DFT results

Na2MgCl4 in Cmmm by PBEsol+D3(BJ) → mean high-frequency relative permittivity 2.518, direction-averaged n(0) 1.587; vs expt.: Na2MgCl4 (Pbam): refractive index 1.579 (at 589 nm, least principal value)
trigonal Mg2CdZn3Se6 in P3m1 by DFT (PBEsol) (remark: doubtful) → mean high-frequency relative permittivity 6.411, direction-averaged n(0) 2.532
monoclinic AsNO in Cc by DFT (PBEsol) → mean high-frequency relative permittivity 4.075, direction-averaged n(0) 2.019
Cs3SbF6 in R3 by DFT (PBEsol) → mean high-frequency relative permittivity 2.495, direction-averaged n(0) 1.580, birefringence Δn (n_e − n_o) -0.018
orthorhombic MgZnSeS in Pna2_1 by r²SCAN+D3(BJ) → mean high-frequency relative permittivity 4.817, direction-averaged n(0) 2.195
orthorhombic Fr2Na2TeSe in Imma by r²SCAN+D4 → mean high-frequency relative permittivity 4.086, direction-averaged n(0) 2.021
double perovskite NaLa2TaO6 by r²SCAN+D3(BJ)-ATM → mean high-frequency relative permittivity 4.197, direction-averaged n(0) 2.049
monoclinic MgZnCd2Te4 in Cm, -1.5% isotropic strain within the (010) plane by DFT (PBEsol) (remark: doubtful) → mean high-frequency relative permittivity 7.962, direction-averaged n(0) 2.822